First-principles data

1. CuBe (space group No. 221), pure shear stress on the (112) plane in the [-1-11] direction: r2SCAN (remark: the structure may change to another form before the highest stress) E_strain at shear strain γ = 24.5% 42.6 meV/atom, E_strain at shear strain γ = 26.2% 46.8 meV/atom, E_strain at shear strain γ = 28% 51.2 meV/atom, E_strain at shear strain γ = 28.6% 52.8 meV/atom, E_strain at shear strain γ = 29.2% 54.3 meV/atom, E_strain at shear strain γ = 30.3% 57.4 meV/atom